Computed values

(010)-oriented orthorhombic Ti3V surface in Cmcm, t_film = 8.4 Å by DFT (PBEsol) => work function 4.06 eV
VGe2 in I4/mmm, (100) surface, 8.1 Å film by WC => total magnetic moment per atom 0.17 μB/atom
tetragonal silicon carbide in P42/mnm by r²SCAN+D3(BJ) => calculated band-gap energy 2.47 eV [lab value: SiC (4H, P63mc): band gap = 3.3 eV (approximate)]
(100)-oriented monoclinic Sr2In2Al surface in C2/m, t_film = 10.4 Å by DFT (r2SCAN) => work function 3.07 eV
orthorhombic RbHg2InTe4 in I222, neutral Hg-on-In antisite defect (Hg_In), 32-site supercell, all Δμ = 0 relative to the elemental phases by SevenNet-l3i5 (machine-learned potential) => ΔEf 0.91 eV
(100)-oriented orthorhombic Ta2Pd surface in Fmmm, t_film = 12.7 Å by HSE12 => work function 3.86 eV
tetragonal LaPdZnGe2 in I-4m2, In-on-Zn substitution (In_Zn), 1 out of 5 by DFT (PBEsol) => energy of substitution 0.53 eV
(100)-oriented tetragonal SrScP surface in P4/nmm, t_film = 10.4 Å by DFT (r2SCAN) => work function 3.17 eV